Calculated properties

Sn2GeSe6, freestanding sheet, biaxially strained in plane by -0.5% by PBEsol+D3(BJ) => ionisation energy 5.64 eV
YI3, freestanding sheet, constrained to the NpI3 lattice by EV93 => ionisation energy 5.48 eV
AlOCl, freestanding sheet by r2SCAN meta-GGA => ionisation energy 8.23 eV
ScAlCl6, freestanding sheet, biaxially strained in plane by +1.5% by SCAN => ionisation energy 8.49 eV
Hf2S3Se, sheet by DFT-LDA => ionisation energy 6.21 eV
ordered GeSe0.5Te0.5, freestanding sheet, biaxially strained in plane by +1.5% by r2SCAN meta-GGA (remark: doubtful: it relaxed to a cell whose proportions differ from the given one's by over 8%) => ionisation energy 4.75 eV
ordered GaTe0.5Se0.5, freestanding sheet by HLE17 (remark: doubtful) => ionisation energy 7.08 eV
In3Ga3Se4Te2, freestanding sheet by DFT-LDA (remark: doubtful) => ionisation energy 5.69 eV